Calculations on bis(cyclopentadienyl)ruthenium adsorbed on α-cristobalite SiO2(101) with 4.9 Si-H per nm² (1.63 nm² cell) with transition-state theory on optB88-vdW//r2SCAN+rVV10 (remark: not checked against measurements) yield a Arrhenius activation energy of molecular desorption (250 °C) of 0.49 eV, a log10 of the rate constant of molecular desorption in s⁻¹ (150 °C) of 10.4, a log10 of the rate constant of molecular desorption in s⁻¹ (250 °C) of 11.6, a log10 of the rate constant of molecular desorption in s⁻¹ (350 °C) of 12.3 and a log10 of the rate constant of molecular desorption in s⁻¹ (450 °C) of 12.8.

With transition-state theory on HSE06-D3(BJ)//r2SCAN+rVV10, we obtain for tetrakis(dimethylamido)hafnium adsorbed on amorphous HfO2 surface with 6.7 F atoms per nm² (1.19 nm² cell) (remark: not checked against measurements; one patch of a glass that a learned potential made; the slab has a lower form) a Arrhenius activation energy of molecular desorption (250 °C) of 2.75 eV, a log10 of the rate constant of molecular desorption in s⁻¹ (150 °C) of -9.6, a log10 of the rate constant of molecular desorption in s⁻¹ (250 °C) of -3.3, a log10 of the rate constant of molecular desorption in s⁻¹ (350 °C) of 0.9 and a log10 of the rate constant of molecular desorption in s⁻¹ (450 °C) of 4.0.

Calculations on MoO2Cl2 adsorbed on a full inhibitor layer of 1,3-diisopropylimidazol-2-ylidene (bound by IiPr → C9H15N2* + ½ H2; 1.7 per nm²), less one molecule per cell, on clean TiN(100) (1.78 nm² cell) with transition-state theory on optB88-vdW//r2SCAN+rVV10 (remark: not checked against measurements; its electronic state is in doubt; with estimated vibrations) yield a Arrhenius activation energy of molecular desorption (400 °C) of 4.59 eV, a log10 of the rate constant of molecular desorption in s⁻¹ (250 °C) of -25.1, a log10 of the rate constant of molecular desorption in s⁻¹ (400 °C) of -15.2 and a log10 of the rate constant of molecular desorption in s⁻¹ (550 °C) of -9.0.

Calculations on MoO2Br2 adsorbed on distorted cubic TaN(100), bare (1.54 nm² cell) with transition-state theory on rev-vdW-DF2//r2SCAN+rVV10 (remark: not checked against measurements; its electronic state is in doubt; the ideal slab's distortion is peculiar to this cell) yield a Arrhenius activation energy of molecular desorption (250 °C) of 5.70 eV, a log10 of the rate constant of molecular desorption in s⁻¹ (150 °C) of -48.5, a log10 of the rate constant of molecular desorption in s⁻¹ (250 °C) of -35.4, a log10 of the rate constant of molecular desorption in s⁻¹ (350 °C) of -26.6 and a log10 of the rate constant of molecular desorption in s⁻¹ (450 °C) of -20.3.